Calculated properties

PET-OMAD-S+D3(BJ) (machine-learned potential) predicts that BiPS₄ (bismuth thiophosphate) (I-4, tetragonal) (on the lattice of InPS4) (remark: without LO-TO splitting) has a maximum zone-center phonon frequency (no LO-TO splitting) of 541 cm^-1.
PBEsol gives LaZn intermetallic (Pm-3m, cubic) (remark: without LO-TO splitting) a maximum zone-center phonon frequency (no LO-TO splitting) of 123 cm^-1.